Computed values

Formula, Space group, Case, Functional, Remark, Result
all-amorphous Al2O3-on-InGaZnO4 stack, -, In atom (bonded to 6 O at 2.08 to 2.41 Å; 2.8 Å from the defect's centre; 0.7 Å into the amorphous InGaZnO4 from the interface) at an O vacancy with added N (charge +5; 1.9 Å into the amorphous InGaZnO4 from the interface) in a stack, PBEsol ΔSCF on HSE06 geometries, atoms' shifts narrowly missed their lab check; one small model of the interface; includes a wider rearrangement of the stack; an unsure alignment; atoms move off their sites; the passivant doesn't stay bonded at the defect, "EB(In 3d, with defect) − EB(In 3d, same atom without defect) 1.03 eV; In 3d core-level shift in the initial-state approximation, with respect to the same atom in the absence of the defect 1.14 eV; final-state component of the In 3d CLS vs. the same atom in the defect-free cell -0.11 eV"
a-InZnO (In:Zn = 2:1), -, "O atom (neighbours In at 2.11 Å (which has 6 O), In at 2.11 Å (5 O), In at 2.20 Å (6 O)), pristine, quenched model 4, 1 eV broadening, energies calibrated against the measured ZnO peak", r2SCAN with half a core hole, not checked against measurements; a learned potential made the glass, peak absorption cross section at the oxygen K edge (1st peak out of 2) 1.44 Mb; absolute height of the 2nd of 2 peaks in the oxygen K-edge absorption spectrum 0.77 Mb
single Co atom adsorbed on the Rh(111) surface at 1/4 ML Cl coverage, -, -, PBEsol, the added element's arrangement is assumed, nearest-neighbor Cl distance at the saddle point of the minimum-barrier hop 2.14 Å; vertical distance above the clean surface's outermost atom at the saddle of the minimum-barrier hop 0.01 Å; atoms-in-molecules (AIM) charge at the saddle point of the minimum-barrier hop 0.53 e; adatom spin moment magnitude (Hirshfeld) at the lowest-barrier hopping saddle point 1.75 μ_B
Ge-doped 2H-MoSe2 (P63/mmc) with 2.08% of Se sites substituted (6.7×10²⁰ cm⁻³), -, "non-SOC calculation, bulk layered phase, ordered array of charge-neutral dopants, undoped lattice constants from r2SCAN+rVV10", r2SCAN on r2SCAN+rVV10 geometries, not checked against measurements, energy shift on doping of the lowest component of the split conduction band minimum -0.033 eV; spectral weight of the lowest sublevel of the split CBM 39 %; energy of the second-lowest split conduction-band-edge level in the doped crystal relative to the undoped edge 0.038 eV; spectral weight of the second-lowest sublevel of the split CBM 48 %
wurtzite GaN with P on 4.17% of the anion sites, -, "stress-free, Ga48P2N46 cell, lowest unconstrained path found for polarization reversal in 48 formula units", LDA, not checked against measurements, polarization reversal barrier 117.8 meV per formula unit
SiBr3/Mo5Si3(110) (Si-terminated), -, -, rev-vdW-DF2, this method missed its lab check, formation energy w.r.t. HBr(g) + SiH4(g) + H2(g) -3.68 eV
F_i in a-In-Ga-Zn-O (In:Ga:Zn = 2:3:1), -, "site where it relaxes to a fluoride ion in the -1 charge state, F coordinated to Ga (1.96 Å) and Zn (2.04 Å), Fermi level at the CBM, relative to ½F2", DD-PBE0, a learned potential made the glass; not checked against measurements; one site in one model; includes a lasting rearrangement of the glass, formation energy in charge state -1 -3.19 eV
"amorphous mixed oxide of indium, gallium and zinc in the atomic proportions 1:1:4", -, "O atom (bonded to 1 In, 1 Ga and 2 Zn; 3.58 Å from the defect) at an O vacancy (charge +2; the missing O was bonded to 1 Ga and 2 Zn; nearest metals Zn at 2.1 Å, Zn at 2.3 Å, Ga at 2.9 Å, Zn at 3.1 Å and Zn at 3.2 Å)", LAK on r2SCAN geometries, such values missed their lab check; a learned potential made the glass, C_Q(¹⁷O) 2.80 MHz
a-Ga-Zn-O (Ga:Zn = 1:1) containing an O_i defect, -, "site whose relaxed q = 0 state is a peroxy group, bonds in Å: first O to Ga 1.93 and Zn 2.02, second O to Zn 1.96 and 1.96", r2SCAN, "a learned potential made the glass; not checked against measurements, and a related check on crystals missed; the RPA puts such levels lower in energy; one site in one model; may include the glass's own relaxation", (0/2-) CTL below the CBM 1.20 eV
gas-phase reaction MoH2Cp2 + SiF(OH)(OSiH3)2 → MoH(OSiF(OSiH3)2)Cp2 + H2, -, second reactant: a molecular model of a silanol beside a fluoride; surface modeled: silica, ωB97X-D3(BJ), -, activation entropy ΔS‡ at 298 K and 1 bar for the singlet pathway from isolated reactants -195.2 J/(mol K); zero-point energy of the singlet transition state relative to the separated reactants -5.6 kJ mol⁻¹
HfZrO4, Pc, "La on Zr's site next to Sc on Hf's site, an ordered alloy, in its lowest form at each charge", HSE06, the pair may not be bound; its two charges lie on unlike sites or axes; not checked against measurements, "(0/-2) charge transition level above the VBM at -1.5% hydrostatic volume change 1.307 eV; (0/-2) charge transition level above the VBM at +1.5% hydrostatic volume change 1.275 eV; Fermi level above EV at which the stable charge state changes between 0 and -2, with -2% biaxial strain in the (001) plane 1.341 eV; Fermi level above EV at which the stable charge state changes between 0 and -2, with +2% biaxial strain in the (001) plane 1.239 eV; defect level E(0/-2) − Ev, uniaxially stressed along [100] to -1% strain 1.264 eV; defect level E(0/-2) − Ev, uniaxially stressed along [100] to +1% strain 1.312 eV"
Al substituting for Mo at the (211) twin boundary in C11b MoSi2, -, one solute per 0.85 nm² of boundary area, r2SCAN, not checked against measurements, "segregation energy at the most stable site, relative to a substitutional site in bulk MoSi2 (negative = favorable segregation) -1.33 eV"